Calculated properties

Formula & Space group & Theory & net magnetic moment μ [μB per atom] \\
\hline
cubic Na₂Au & Fm3̄m & r2SCAN & 0.00 \\
CsReO4 & P213 & PBE0 & 0.00 \\
monoclinic CoTiNb₂O₈ & C2 & r²SCAN+U & 0.00 \\
trigonal Pd₂HfS₆ & P3m1 & r²SCAN+rVV10 & 0.00 \\
orthorhombic MgRhBi & Pnma & r²SCAN+rVV10 & 0.00 \\
tetragonal NbBi & P4/nmm & r2SCAN & 0.00 \\
trigonal RbK₄Ba & P3̄m1 & revTPSS & 0.00 \\
AlB2P2N & P3m1 & r2SCAN & 0.00 \\
orthorhombic BeSn₂O₅ & Cmcm & HSE06 & 0.00 \\
Rb2CuTaTe4 & Fddd & r²SCAN+rVV10 & 0.00 \\
cubic Ti₆InSb & Pm3̄ & r2SCAN & 0.87 \\
hexagonal LiBe₃Al₂ & P6₃/mmc & PBEsol & 0.00 \\